First-principles data

Q: What does DFT (LDA) give for PdWSi (Cm, monoclinic) (constrained to the WGeSi lattice)?
A: The DOS within ~0.4 eV of E_F is 0.591 states/eV per atom.

Task: estimate the DFT (LDA) result for PdPtTeSe3 (Pc, monoclinic) (under biaxial strain of +2% in the (001) plane).
Answer: DOS within ~0.4 eV of E_F 0.262 states/eV per atom

Task: estimate the DFT (LDA) result for Zn3O4 (Fd-3m).
Answer: DOS within ~0.4 eV of E_F 0.807 states/eV per atom

Q: What does DFT-r2SCAN give for Co9Mg5As7 (P-6, hexagonal)?
A: The DOS within ~0.4 eV of E_F is 0.683 states/eV per atom.

Task: estimate the DFT-PBEsol result for Ir3RuSi8 (C2/m, monoclinic).
Answer: DOS within ~0.4 eV of E_F 0.448 states/eV per atom

Q: What does DFT-PBEsol give for Ni4GeSi (Pmc21) (-1.6% biaxial strain in the (100) plane)?
A: The DOS within ~0.4 eV of E_F is 0.437 states/eV per atom, the energy relative to the unstrained structure is 5.334 meV per atom and the mean in-plane stress (negative in compression) is -4.956 GPa.

Task: estimate the optB86b-vdW result for Ni4SeTe3 (P-3m1) (P-3m1 order with 25% unlike pairs) (remark: doubtful: the average over energy may be far from the value at the Fermi level itself, and can even change the other way).
Answer: DOS within ~0.4 eV of E_F 0.687 states/eV per atom

Task: estimate the DFT-PBE result for Ga2B4N5As (Cm) (remark: doubtful).
Answer: DOS within ~0.4 eV of E_F 0.106 states/eV per atom